Calculated properties

DFT (r2SCAN) predicts that GdY<sub>6</sub>ScSi<sub>8</sub>O<sub>28</sub> (P1) has a ρ of 4.18 g/cm³, an energy relative to competing phases of 17 meV/atom and a cohesive energy (E<sub>coh</sub>) of 6.87 eV per atom.
DD-RSH-CAM with spin-orbit coupling gives rubidium thallium fluoride (Rb<sub>3</sub>TlF<sub>4</sub>) (Pm-3m) a calculated DD-RSH-CAM minimum direct gap minus fundamental gap of 0.02 eV.
r²SCAN+rVV10 gives Y<sub>5</sub>CdSi<sub>6</sub>Te<sub>18</sub> (P321) (remark: the magnetic order is undecided) a maximum local magnetic moment of 0.05 μB, a magnetisation μ<sub>0M</sub> of 0.01 T and a magnitude of the spin polarisation P at the Fermi energy of 63 %.
r²SCAN+rVV10 gives the (010) surface of Ca4InO (Cmcm) a γ<sub>surf</sub> of 0.70 J m⁻².
DFT (r2SCAN) predicts that Li11Nb4O16 (Cm) has a ρ of 3.88 g/cm³ and a cohesive energy (E<sub>coh</sub>) of 5.40 eV per atom.
r²SCAN+rVV10 gives a (101)-oriented surface of calcium terbium gallium telluride (CaTbGaTe<sub>4</sub>) (Pnma) a γ<sub>surf</sub> of 0.47 J m⁻².
r²SCAN0 gives BeAl<sub>15</sub>Hf<sub>7</sub>AsO<sub>40</sub> (P1) an energy relative to competing phases of 115 meV/atom.
r²SCAN+rVV10 gives the (100) surface of CaTbAlTe4 (Pnma) (remark: 4f levels left out) an ionization potential (IP) of 5.70 eV.
DFT (r2SCAN) gives CaSi<sub>4</sub>O<sub>9</sub> (C2/m) a calculated energy gap of 5.30 eV.
the study of a defect (r²SCAN+rVV10, against HSE06's band edges, with one trapped carrier's self-interaction removed) predicts that substitutional Be on the Al site in Al<sub>3</sub>SbI<sub>6</sub> (P2<sub>1</sub>) has an energy of formation of the defect with the Fermi energy at the gap centre, in the growth limit that favours it of 0.33 eV.
hybrid DFT (HSE06) gives ordered In<sub>0.9375</sub>Ga<sub>0.0625</sub>N (P-42m) a calculated energy gap of 0.60 eV.
DFT (r2SCAN) predicts that a (01-12)-oriented surface of yttrium tungstate (R-3c) has an ionization potential (IP) of 8.26 eV.